Crystal & System & Theory & Shortest bond of Ti (at its best place at the wall) [Å] & Bader charge of Ti (at its best place at the wall) [e] & Shortest bond of Ti (in its preferred domain) [Å] & Bader charge of Ti (in its preferred domain) [e] \\
\hline
substitutional titanium at the Zr site in the 180° polarization domain wall lying on (010) in Pca2_1 ZrO₂ & tetragonal mode preserved across the wall, polar layers in registry, charge state 0, defect at (0, 0, 0) in the nonpolar parent cell, one defect per 54 Å² of wall & r²SCAN+rVV10 & 1.87 & 2.36 & 1.86 & 2.36 \\